First-principles data

compound, symmetry, method, remark, maximum zone-center phonon frequency (no LO-TO splitting) [cm⁻¹]
In4NPSb2, "P3m1, #156", PET-MAD-S 1.6 (machine-learned potential), without LO-TO splitting, 520
CoLiSnTi, "F-43m, #216", PBEsol, without LO-TO splitting, 461
As2CsKSn2, "P3m1, #156", PBEsol, without LO-TO splitting, 208
AsAu5V, "P4/mmm, #123", LDA, not the ground state; without LO-TO splitting, 196
AlCdCuS3, "Cm, #8", SevenNet-l3i5 (machine-learned potential), without LO-TO splitting, 434
Au2Ba4BiP, "Pmmm, #47", PET-OMat-S+D3(BJ) (machine-learned potential), without LO-TO splitting, 151
Si5Sn, "R32, #155", GAM, without LO-TO splitting, 490
Mn2CoPtNi2, P4mm, LDA, without LO-TO splitting, 282